## trigonal ordered HgS₀.₃₇₅Se₀.₃₇₅Te₀.₂₅ [P3m1], neutral Se-on-S antisite defect (site 1 of 3), 48-atom simulation cell
LDA results
average outward movement of the atoms coordinating the defect site: 0.090 Å
largest displacement magnitude among host-lattice atoms: 0.137 Å